Simulation summary

* gaseous RhCl(PF3)2, 10 Pa in 100 Pa of N2: r²SCAN-D4//PBE0-D3(BJ) (remark: not checked against measurements) lg of the equilibrium fraction of formula units occurring as monomers at 100 °C -8.5, lg of the equilibrium fraction of formula units occurring as monomers at 200 °C -5.2, lg of the equilibrium fraction of formula units occurring as monomers at 300 °C -3.1, lg of the equilibrium fraction of formula units occurring as monomers at 400 °C -1.6
* SiH3N(CH3)2 on the Si-terminated (111) surface of C54-phase TiSi2: rev-vdW-DF2 (remark: some starts fell apart, so it may be short-lived) d_max(Si-H) within the adsorbate 1.75 angstrom